Relaxed structures from a DFT study of Ge on Ga's site near the interface of amorphous Al2O3 on amorphous InGa3Zn2O8

They can include metastable forms and reference structures, such as a clean host or a free molecule. Learned potentials proposed many of the starting structures, and made any amorphous part.

A periodic cell (Al52Ga29GeIn10O158Zn20, charge -1), relaxed in HSE06:
270
Lattice="11 0 0 0 11 0 0 0 25.3497" pbc="T T T"
Ga 8.378 3.922 0.222
O 7.874 9.351 0.227
O 0.284 9.898 0.275
In 2.534 3.892 0.388
Zn 7.543 0.297 0.683
Zn 3.605 0.688 0.666
O 5.657 7.181 0.757
Ga 5.55 5.229 0.933
Ga 9.588 9.074 0.93
Ga 3.414 7.317 0.982
O 3.692 5.46 1.108
O 5.788 3.17 1.192
O 8.941 5.479 1.151
In 10.965 6.182 1.23
O 1.502 7.71 1.179
O 8.983 2.847 1.605
O 0.342 0.992 1.735
O 2.969 2.309 1.667
Zn 10.93 2.881 1.654
O 3.268 10.143 1.747
Zn 1.431 9.696 1.892
O 8.981 10.534 2.138
O 6.281 0.333 2.166
O 0.728 4.487 2.339
O 9.872 7.786 2.333
Ga 6.038 2.072 2.603
O 3.921 7.825 2.722
O 5.991 5.485 2.773
Zn 8.304 6.388 2.788
Ga 10.284 0.382 3.13
O 7.254 7.986 3.117
Ga 5.609 7.274 3.245
Zn 8.672 3.633 3.297
Ga 2.809 2.013 3.446
Ga 3.83 9.895 3.455
In 7.282 9.996 3.456
O 0.359 9.832 3.593
O 4.645 2.507 3.847
O 7.268 2.396 3.938
Zn 4.772 4.544 3.882
O 0.962 6.742 3.895
Ga 10.705 8.071 3.97
O 2.823 0.359 4.141
Ga 1.258 4.834 4.068
O 9.982 1.821 4.284
O 8.678 5.205 4.319
Zn 2.828 7.137 4.284
O 5.41 9.787 4.367
O 1.742 2.96 4.553
O 3.102 5.2 4.623
O 2.953 8.928 4.992
O 8.605 10.648 4.951
O 5.107 7.223 5.077
Zn 1.576 10.316 5.135
Ga 8.285 1.485 5.231
Ga 5.466 2.418 5.558
O 5.896 4.224 5.595
O 10.007 7.986 5.638
O 0.51 4.697 5.806
Zn 10.661 2.919 5.853
Ga 4.629 8.865 5.929
O 6.636 1.145 6.154
In 7.785 4.955 6.229
Zn 4.802 5.849 6.332
O 8.734 2.832 6.504
In 2.409 3.817 6.493
Zn 10.716 6.303 6.618
O 4.021 2.416 6.715
In 9.076 9.535 6.7
O 0.517 10.255 6.699
O 4.538 10.465 6.957
O 7.053 9.133 7.2
O 0.903 2.452 7.413
Ga 6.305 10.796 7.435
O 9.166 5.678 7.499
O 1.286 7.052 7.51
O 3.62 5.059 7.641
O 6.29 6.014 7.587
O 4.204 8.069 7.684
Zn 1.415 0.58 7.77
Ga 0.784 8.733 7.823
O 8.743 0.218 8.089
Ga 4.397 1.91 8.434
In 7.985 2.214 8.496
O 10.034 8.831 8.508
Zn 2.91 6.708 8.584
Ga 3.826 9.786 8.6
O 6.077 1.171 8.726
In 6.154 7.797 8.744
O 3.098 0.723 8.85
Ga 5.38 4.828 8.879
O 2.011 9.505 8.895
O 7.055 4 9.018
Ga 0.29 2.738 9.181
Zn 8.731 5.142 9.303
O 9.579 3.199 9.537
O 5.465 9.7 9.547
O 0.191 0.848 9.628
O 4.416 3.301 9.627
O 1.547 3.936 9.762
O 4.711 6.354 9.762
Ga 9.531 10.905 9.781
O 7.71 7.199 10.024
Ga 9.421 7.869 9.981
Zn 1.871 0.064 10.344
O 10.145 6.242 10.298
Zn 6.248 0.227 10.575
O 8.185 0.991 10.577
O 2.212 6.929 10.704
Ga 2.987 3.304 10.793
O 9.716 9.456 11.003
In 0.777 5.396 11.182
O 2.925 9.838 11.325
O 2.395 1.71 11.5
Ga 4.058 6.376 11.525
In 9.147 2.552 11.706
Zn 7.51 6.263 11.894
O 10.997 3.521 11.983
O 3.264 4.652 11.982
Ga 2.133 8.364 11.963
O 5.337 0.966 12.118
O 8.252 4.428 12.193
O 5.669 6.023 12.337
Zn 3.66 0.166 12.527
O 10.339 1.063 12.825
Ga 1.101 1.55 12.864
O 8.249 7.979 12.937
Ga 9.754 9.086 12.873
O 3.45 7.525 12.959
O 0.553 8.317 12.993
Ge 6.463 8.726 13.231
Zn 4.717 4.592 13.312
O 0.582 5.651 13.281
Ga 6.278 1.639 13.534
O 2 0.07 13.558
O 8.122 2.027 13.682
Al 0.08 4.044 13.7
O 6.126 3.478 13.784
Al 7.878 4.024 13.881
O 6.787 10.382 13.976
O 1.296 2.851 14.103
Al 0.717 7.046 14.284
O 9.738 10.035 14.44
Ga 9.499 0.949 14.635
O 9.584 4.002 14.62
O 7.537 5.587 14.796
Al 3.795 7.502 14.76
O 4.269 5.701 14.969
O 5.797 7.693 15.043
O 3.396 9.297 15.104
O 2.139 6.777 15.234
Al 2.05 10.488 15.194
O 5.574 1.396 15.284
O 10.335 7.304 15.306
O 3.262 3.434 15.64
Al 5.922 5.857 15.608
Al 6.58 10.973 15.598
Al 2.653 5.117 15.847
Al 8.77 6.53 15.752
O 10.594 1.902 15.94
Al 1.571 2.562 15.874
Al 9.985 9.022 15.935
O 8.223 0.366 16.085
O 2.342 0.966 16.08
O 8.333 8.259 16.135
O 0.71 9.67 16.067
Al 4.807 2.788 16.186
O 0.862 4.296 16.156
Al 9.951 3.598 16.408
O 5.862 4.202 16.511
O 5.767 9.817 16.583
Al 6.644 8.246 16.712
Al 4.107 9.345 16.736
O 9.083 5.214 16.938
O 8.194 2.914 16.974
O 4.149 7.646 17.035
O 6.803 6.426 17.144
Al 7.408 4.458 17.341
Al 8.14 1.29 17.577
O 2.72 5.345 17.607
O 4.418 1.99 17.696
O 2.972 10.205 17.654
O 1.655 2.547 17.847
Al 1.214 9.642 17.799
Al 2.804 1.048 17.931
O 10.415 3.487 18.247
Al 1.273 4.378 18.198
Al 2.971 6.994 18.155
O 1.511 7.977 18.247
O 10.309 9.143 18.165
O 6.665 0.653 18.333
O 6.946 8.563 18.46
O 1.005 0.215 18.631
O 9.493 0.873 18.608
Al 0.066 1.838 18.584
O 0.227 5.765 18.598
Al 7.364 6.87 18.917
Al 9.579 5.085 18.952
Al 10.861 7.463 18.966
O 7.606 4.822 19.071
O 9.104 6.891 19.102
Al 5.252 1.584 19.217
Al 6.499 10.091 19.368
Al 9.579 10.268 19.383
O 3.53 0.939 19.685
O 4.858 9.381 19.688
O 3.574 6.837 19.792
O 1.977 4.284 20.038
O 6.077 2.948 20.134
O 6.079 6.476 20.089
O 8.069 10.064 20.238
O 0.593 1.899 20.303
Al 1.091 0.156 20.506
Al 6.264 4.736 20.503
O 5.862 0.501 20.629
O 2.215 9.749 20.615
O 9.878 4.724 20.684
O 0.296 7.512 20.689
Al 5.021 7.851 20.65
Al 3.883 10.481 20.683
Al 3.039 5.508 20.791
O 10.546 10.332 20.817
Al 1.431 3.079 21.218
O 4.473 4.63 21.389
Al 6.681 1.864 21.473
Al 0.156 5.836 21.52
Al 1.839 8.149 21.537
O 6.347 8.578 21.676
O 1.912 6.257 21.922
O 3.699 8.207 21.902
Al 7.711 9.567 21.901
O 8.353 2.356 21.987
O 7.287 4.895 22.03
Al 8.976 4.236 22.148
O 2.791 2.463 22.246
O 1.122 0.383 22.308
O 0.528 4 22.39
O 4.029 10.946 22.486
Al 4.236 3.407 22.646
Al 10.735 10.172 22.612
O 9.2 9.057 22.733
O 5.727 2.475 22.843
O 9.899 6.04 22.773
O 7.218 0.084 22.878
Al 2.592 0.841 23.042
O 0.914 8.815 23.049
Al 6.666 5.771 23.444
Al 8.532 1.349 23.459
O 5.099 6.403 23.491
Al 9.343 7.474 23.546
Al 4.309 7.924 23.494
Al 5.487 10.801 23.52
O 10.039 0.48 23.884
O 9.337 3.793 23.945
O 7.677 7.103 24.042
Al 0.101 3.984 24.056
O 5.463 9.152 24.179
O 4.119 3.487 24.409
O 2.97 8.026 24.645
O 2.168 0.578 24.698
Al 5.779 2.595 24.756
O 6.705 4.576 24.825
Al 1.133 8.388 24.784
O 5.187 0.868 24.892
O 7.599 1.911 24.864
O 0.981 5.159 25.012
O 10.346 7.704 24.996
O 0.567 2.607 25.067
Al 6.665 8.179 25.063
Al 0.453 0.76 25.214

A periodic cell (Al104Ga59GeIn20O316Zn40, charge +1), relaxed in HSE06:
540
Lattice="11 11 0 -11 11 0 0 0 25.3497" pbc="T T T"
Ga -2.631 3.94 0.221
O -3.137 9.362 0.223
O 7.858 9.364 0.217
Ga -2.636 14.94 0.221
O 0.273 9.901 0.276
O 0.27 20.902 0.276
In 2.526 3.899 0.404
In 2.529 14.898 0.401
O -5.39 7.194 0.71
O 5.595 7.199 0.676
Zn -3.469 11.304 0.699
Zn 7.517 11.303 0.691
Zn -7.42 11.683 0.672
Zn 3.582 11.684 0.667
Ga -1.421 9.082 0.924
Ga -5.463 16.244 0.943
Ga 5.538 16.24 0.945
Ga -1.424 20.086 0.923
Ga 3.448 7.34 0.972
Ga 3.436 18.335 0.981
O -2.053 5.494 1.142
O 3.682 5.469 1.114
O -2.059 16.497 1.139
O 3.682 16.467 1.116
In -0.022 6.192 1.231
O 1.517 7.717 1.167
O -5.212 14.188 1.196
O 5.782 14.184 1.196
In -0.029 17.193 1.228
O 1.508 18.718 1.173
O -2.021 2.863 1.598
O -2.025 13.863 1.599
O 0.335 0.997 1.733
Zn -0.073 2.885 1.654
O 3.279 10.122 1.74
O 0.335 11.996 1.734
O -8.034 13.307 1.673
O 2.962 13.305 1.67
Zn -0.075 13.884 1.655
O -7.728 10.129 1.752
Zn -9.569 9.692 1.887
Zn 1.436 9.688 1.884
O -2.025 10.538 2.145
O 8.973 10.541 2.14
O -4.722 11.354 2.193
O 6.274 11.355 2.195
O 0.742 4.486 2.339
O -1.125 7.798 2.325
O 0.73 15.489 2.341
O -1.127 18.801 2.326
Ga -4.958 13.099 2.612
Ga 6.041 13.1 2.615
O -7.074 7.821 2.749
O 3.935 7.819 2.747
O -5.016 5.515 2.782
Zn -2.699 6.412 2.767
O -5.016 16.524 2.776
Zn -2.699 17.417 2.763
O -3.755 8 3.108
O 7.245 8.005 3.094
Ga -0.715 11.386 3.128
Ga 10.281 11.391 3.128
Zn -2.321 3.671 3.279
Ga -5.392 7.292 3.313
Ga 5.613 7.297 3.329
Zn -2.328 14.674 3.278
Ga 3.852 9.884 3.448
Ga -7.156 9.888 3.461
In -3.718 10.008 3.471
In 7.286 10.011 3.468
Ga -8.178 13.024 3.457
Ga 2.821 13.023 3.454
O 0.372 9.842 3.59
O 0.367 20.847 3.592
O 0.945 6.736 3.891
O -3.726 13.443 3.945
O 7.274 13.447 3.942
O -6.35 13.548 3.855
O 4.647 13.548 3.857
Zn -6.228 15.583 3.9
Zn 4.771 15.584 3.909
O 0.944 17.742 3.9
Ga -0.294 8.085 3.961
Ga -0.296 19.09 3.963
Ga 1.258 4.826 4.076
O -8.135 11.366 4.149
O 2.872 11.361 4.136
Ga 1.253 15.831 4.072
O -1.003 1.835 4.287
O -2.312 5.239 4.307
Zn 2.801 7.139 4.278
O -1.001 12.826 4.288
O -2.312 16.242 4.303
Zn 2.802 18.143 4.29
O 5.418 9.746 4.383
O -5.586 9.756 4.391
O 1.756 2.964 4.576
O 1.751 13.96 4.572
O 3.101 5.216 4.665
O 3.094 16.213 4.663
O -8.05 8.922 5.018
O 2.957 8.913 5.012
O -2.393 10.667 4.963
O 8.611 10.673 4.958
O -5.874 7.214 5.142
Zn -9.41 10.339 5.117
Zn 1.601 10.332 5.106
O 5.143 7.21 5.155
Ga -2.698 12.514 5.216
Ga 8.297 12.517 5.215
O -0.954 8.034 5.645
Ga -5.521 13.458 5.557
Ga 5.469 13.455 5.561
O -5.096 15.264 5.617
O 5.894 15.26 5.627
O -0.963 19.037 5.646
O 0.522 4.705 5.821
O 0.517 15.706 5.816
Zn -0.306 2.917 5.866
Zn -0.3 13.915 5.854
Ga -6.393 8.844 5.963
Ga 4.611 8.841 5.955
O -4.361 12.164 6.128
O 6.631 12.157 6.116
In -3.199 4.972 6.207
In -3.191 15.977 6.204
Zn 4.811 5.849 6.423
Zn 4.802 16.867 6.424
O -2.253 2.853 6.504
In 2.437 3.869 6.514
O -2.248 13.858 6.502
In 2.438 14.876 6.505
Zn -0.26 6.337 6.592
Zn -0.253 17.343 6.583
In -1.901 9.566 6.709
In 9.116 9.584 6.711
O 0.617 10.308 6.714
O 4.032 13.438 6.735
O -6.954 13.452 6.736
O 0.585 21.303 6.714
O -6.46 10.43 6.992
O 4.542 10.418 6.988
O 7.101 9.172 7.246
O -3.909 9.167 7.251
Ga -4.693 10.814 7.38
Ga 6.309 10.815 7.377
O 0.955 2.484 7.457
O -1.822 5.721 7.468
O 1.297 7.072 7.517
O 0.958 13.494 7.45
O -1.821 16.742 7.468
O 1.301 18.071 7.514
O 3.616 5.092 7.744
O -4.695 6.003 7.662
Zn 1.522 11.64 7.733
O 3.615 16.089 7.737
O -4.687 16.997 7.666
O -6.774 8.034 7.777
O 4.226 8.026 7.782
Ga 0.853 8.776 7.799
Zn -9.492 11.618 7.762
Ga 0.852 19.769 7.803
O -2.145 11.26 8.087
O 8.848 11.266 8.09
Ga -6.56 12.917 8.442
Ga 4.433 12.914 8.443
O -0.89 8.879 8.491
In -2.959 13.206 8.486
In 8.042 13.222 8.496
O -0.887 19.902 8.524
Zn 2.87 6.712 8.655
Ga -7.127 9.765 8.664
Ga 3.866 9.763 8.661
O -4.882 12.158 8.704
O 6.116 12.162 8.698
Zn 2.868 17.699 8.705
In -4.816 7.809 8.79
In 6.184 7.818 8.775
O -8.945 9.504 8.932
O -7.852 11.731 8.878
O 3.142 11.714 8.868
O 2.059 9.456 8.964
Ga -5.524 15.818 8.966
Ga 5.448 15.824 8.952
O -3.877 3.989 9.083
O -3.854 14.982 9.085
Ga 0.367 2.739 9.226
Zn -2.214 5.15 9.249
Ga 0.375 13.733 9.223
Zn -2.173 16.099 9.226
O -1.342 14.211 9.543
O -1.348 3.226 9.55
O -5.516 9.684 9.641
O 5.475 9.69 9.633
O 0.252 0.867 9.709
O 0.259 11.868 9.701
O -6.508 14.293 9.654
O 4.477 14.287 9.652
Ga -1.407 10.941 9.791
Ga 9.593 10.927 9.79
O 1.61 3.944 9.867
Ga -1.481 7.906 9.931
O 1.595 14.946 9.874
Ga -1.496 18.907 9.939
O -6.138 6.291 9.967
O 4.967 6.274 10.014
O -3.183 7.245 9.959
O -3.225 18.347 10.008
O -0.826 6.258 10.327
Zn 1.924 11.028 10.345
Zn -9.066 11.036 10.358
O -0.925 17.235 10.36
Zn -4.708 11.246 10.57
Zn 6.298 11.242 10.553
O -2.78 12.019 10.568
O 8.222 12.009 10.572
O 2.128 17.897 10.667
Ga 3.088 3.321 10.836
O 2.315 6.87 10.752
Ga 3.077 14.342 10.838
O -1.222 9.477 10.998
O -1.251 20.466 11.035
In 0.771 5.382 11.22
In 0.726 16.396 11.216
O -8.021 9.793 11.356
O 2.984 9.815 11.366
O -8.554 12.729 11.519
O 2.447 12.738 11.525
In -1.839 2.598 11.684
Ga 4.214 6.417 11.691
In -1.856 13.611 11.684
Zn -3.304 17.286 11.676
Zn -3.206 6.309 11.759
Ga 4.398 17.373 11.759
Ga 2.187 19.283 11.918
Ga 2.188 8.334 11.973
O 3.563 15.655 12.048
O -0.014 3.532 12.079
O -2.8 4.46 12.145
O 3.534 4.65 12.054
O -5.676 12.033 12.074
O 5.353 11.984 12.096
O -0.049 14.564 12.086
O -2.845 15.49 12.145
O -4.958 6.929 12.407
O 5.991 7.091 12.391
Zn -7.314 11.146 12.54
Zn 3.665 11.191 12.538
O -0.705 1.045 12.833
Ga 1.075 1.521 12.803
O -0.711 12.065 12.82
Ga 1.067 12.524 12.806
Ga -1.174 9.107 12.851
Ga -1.154 20.134 12.88
O -2.526 7.849 12.959
O 0.6 8.31 12.997
O 3.475 18.463 13.004
O -2.607 18.885 13.043
O 0.594 19.318 12.997
O 3.46 7.49 13.059
O 0.671 5.633 13.307
O 0.678 16.648 13.312
Ga -4.808 12.871 13.42
Ga 6.193 12.892 13.409
Ga -4.279 8.247 13.545
O -9.022 11.046 13.524
O 1.967 11.047 13.531
Ge 6.709 8.203 13.566
O -2.964 13.127 13.607
O 8.035 13.102 13.612
O -5 14.681 13.712
O 6.002 14.684 13.697
Al 0.15 4.046 13.845
Al -3.156 4.098 13.836
Zn 4.136 4.171 13.783
O 6.548 9.926 13.803
O -4.439 10.04 13.79
Al -3.167 15.101 13.839
Zn 4.119 15.149 13.784
Al 0.149 15.067 13.853
O 1.372 2.78 14.049
O 1.371 13.793 14.038
Al 0.694 7.049 14.288
Al 0.727 18.064 14.292
O -1.285 10.025 14.438
O 9.705 10.021 14.473
O -1.461 4.008 14.6
Ga -1.547 11.947 14.578
Ga 9.458 11.952 14.591
O -1.468 15.045 14.606
O -3.487 5.611 14.797
Al -7.241 7.505 14.841
O -3.495 16.624 14.798
Al 3.69 7.507 14.889
O 4.229 5.74 15.048
O 4.216 16.709 15.035
O -5.213 7.612 15.104
O 5.867 7.625 15.07
O -7.584 9.307 15.106
O 3.407 9.316 15.123
O 5.52 12.339 15.101
O -5.467 12.367 15.126
Al -8.944 10.477 15.16
Al 2.038 10.483 15.173
O 2.07 6.794 15.306
O -0.672 7.283 15.332
Al -4.51 10.844 15.324
Al 6.478 10.834 15.331
O 2.11 17.822 15.296
O -0.653 18.285 15.328
O 3.331 3.449 15.511
O 3.324 14.435 15.517
Al -5.105 5.788 15.631
Al -5.101 16.78 15.66
Al -2.203 17.491 15.747
Al 1.5 2.507 15.823
Al -2.23 6.502 15.76
Al 1.507 13.523 15.817
O -0.432 1.904 15.883
O 0.844 4.286 15.878
Al 2.538 5.118 15.87
Al -1.025 9 15.938
O -2.917 11.388 15.904
O 8.06 11.383 15.9
O -0.435 12.919 15.869
O 0.85 15.303 15.869
Al 2.553 16.139 15.868
O 0.702 9.659 16.043
Al -0.996 19.994 15.98
O 0.727 20.654 16.04
O -2.704 8.231 16.107
O -8.657 11.964 16.052
O 2.329 11.97 16.055
O -2.678 19.218 16.126
Al -6.173 13.704 16.173
Al 4.825 13.697 16.17
Al -1.138 3.566 16.387
Al -1.141 14.57 16.385
O -5.219 9.804 16.53
O 5.784 9.777 16.524
O -5.133 15.13 16.504
O 5.864 15.121 16.484
Al -4.373 8.216 16.75
Al 6.679 8.229 16.796
Al -6.882 9.357 16.752
Al 4.114 9.363 16.775
O -1.952 5.178 16.936
O -1.963 16.186 16.943
O -2.836 2.866 16.968
O -6.89 7.644 17.021
O 4.086 7.634 16.966
O -2.835 13.873 16.969
O -4.242 6.373 17.172
O -4.271 17.397 17.189
Al -3.617 4.414 17.369
Al -3.613 15.41 17.386
Al -2.95 12.209 17.479
Al 8.039 12.203 17.486
O 2.648 5.295 17.609
O -8.038 10.207 17.643
O 2.937 10.207 17.639
O 2.654 16.304 17.611
O 4.403 12.935 17.66
O -6.6 12.956 17.669
O 1.635 2.576 17.767
Al 1.19 9.632 17.779
O 1.632 13.585 17.77
Al 1.221 20.631 17.773
Al -8.223 12.036 17.916
Al 2.764 12.038 17.919
Al 2.925 6.969 18.133
O -0.719 9.129 18.12
O -0.718 20.127 18.09
O -0.579 3.482 18.198
O 1.482 7.964 18.231
O -0.586 14.486 18.195
Al 2.941 17.975 18.153
O 1.488 18.966 18.239
O -4.372 11.617 18.336
O 6.626 11.598 18.348
Al 1.271 4.339 18.351
Al 1.282 15.345 18.351
Al 0.024 1.814 18.528
O -4.076 8.53 18.477
O 6.941 8.533 18.517
O -1.541 11.829 18.475
O 9.469 11.827 18.455
Al 0.017 12.82 18.533
O 0.213 5.742 18.596
O -10.006 11.222 18.577
O 0.983 11.231 18.581
O 0.215 16.743 18.586
Al -3.663 6.83 18.939
Al -1.444 5.07 18.954
Al -0.163 7.447 18.959
Al -1.436 16.073 18.959
Al -3.655 17.825 18.967
Al -0.151 18.446 18.962
O -3.401 4.785 19.086
O -1.916 6.871 19.074
O -3.402 15.801 19.095
O -1.907 17.875 19.087
Al 5.234 12.54 19.211
Al -5.768 12.556 19.215
Al -1.447 10.267 19.344
Al 9.575 10.274 19.331
Al -4.533 10.058 19.398
Al 6.466 10.036 19.479
O -6.194 9.361 19.637
O 4.766 9.367 19.587
O 3.559 6.793 19.749
O -7.51 11.942 19.667
O 3.484 11.944 19.664
O 3.552 17.798 19.777
O 1.974 4.253 20.069
O -4.952 6.436 20.094
O 6.048 6.442 20.116
O -4.939 13.912 20.134
O 6.057 13.903 20.133
O 1.972 15.259 20.075
O 0.576 1.908 20.24
O -2.94 10.095 20.218
O 8.095 10.149 20.224
O 0.566 12.917 20.244
Al -9.904 11.163 20.47
Al 1.072 11.17 20.475
Al -4.777 15.698 20.543
Al 6.232 15.695 20.529
Al -6.002 7.838 20.625
Al 4.98 7.848 20.589
O -8.798 9.75 20.591
O 2.175 9.753 20.585
O -5.197 11.465 20.624
O 5.793 11.457 20.634
O -1.127 4.712 20.677
O 0.268 7.507 20.678
Al -7.123 10.477 20.674
Al 3.854 10.471 20.663
O -1.123 15.71 20.678
O 0.284 18.501 20.678
Al 3.034 5.502 20.813
O -0.472 10.345 20.774
Al 3.035 16.502 20.829
O -0.442 21.325 20.759
Al 1.399 3.039 21.245
Al 1.395 14.044 21.248
O 4.452 4.595 21.386
O 6.35 8.704 21.449
O 4.457 15.595 21.391
Al 0.134 5.834 21.533
Al 1.807 8.164 21.526
Al -4.334 12.814 21.486
Al 6.668 12.812 21.484
Al 0.138 16.834 21.539
Al 1.822 19.158 21.532
O -4.655 8.61 21.575
O 1.894 6.268 21.911
O -7.315 8.205 21.877
O 3.686 8.219 21.853
Al -3.297 9.583 21.882
Al 7.727 9.616 21.875
O 1.893 17.258 21.931
O -3.73 4.882 22.034
O -2.659 13.351 21.975
O 8.341 13.36 21.97
O -3.725 15.878 22.035
Al -2.045 4.223 22.143
Al -2.039 15.217 22.145
O -9.899 11.417 22.264
O 1.09 11.418 22.269
O -8.228 13.451 22.254
O 2.767 13.454 22.255
O 0.509 3.997 22.391
O 0.499 14.992 22.395
O -6.996 10.938 22.48
O 3.99 10.938 22.471
Al -0.288 10.189 22.588
Al -0.274 21.191 22.58
O -1.813 9.064 22.712
Al -6.781 14.384 22.658
Al 4.221 14.381 22.657
O -1.806 20.071 22.707
O -1.128 6.038 22.769
O -3.806 11.111 22.839
O 7.202 11.125 22.835
O 5.706 13.44 22.843
O -5.292 13.451 22.844
O -1.128 17.044 22.766
O 0.903 8.84 23.032
Al -8.43 11.825 23.04
Al 2.562 11.827 23.038
O 0.907 19.839 23.033
Al -4.349 5.775 23.441
O -5.916 6.406 23.424
O 5.096 6.422 23.376
Al -4.345 16.775 23.436
Al -1.671 7.482 23.542
Al -6.708 7.924 23.478
Al 4.285 7.928 23.459
Al -5.535 10.816 23.515
Al 5.463 10.831 23.493
Al -2.473 12.369 23.464
Al 8.538 12.389 23.464
Al -1.667 18.488 23.536
O -1.677 3.766 23.937
O -0.974 11.482 23.871
O 10.034 11.489 23.862
O -1.68 14.778 23.942
O -3.343 7.12 24.026
O -3.345 18.132 24.002
Al 0.089 3.974 24.063
O -5.531 9.153 24.128
O 5.483 9.154 24.076
Al 0.085 14.973 24.068
O -6.889 14.488 24.416
O 4.111 14.479 24.415
O -8.036 8.037 24.634
O 2.966 8.038 24.622
O -8.852 11.554 24.69
O 2.146 11.556 24.69
O -4.304 4.595 24.83
Al 1.129 8.4 24.774
Al -5.238 13.589 24.768
Al 5.765 13.588 24.768
O -4.307 15.604 24.829
Al 1.128 19.402 24.777
O -5.832 11.862 24.902
O 5.174 11.855 24.899
O -3.421 12.909 24.865
O 7.581 12.912 24.866
O 0.97 5.155 25.008
O -0.657 7.712 24.982
Al 6.648 8.204 25.031
O 0.969 16.153 25.011
O -0.661 18.715 24.982
O 0.565 2.601 25.065
Al -4.349 8.195 25.052
O 0.559 13.598 25.067
Al 0.439 0.758 25.217
Al 0.438 11.756 25.219
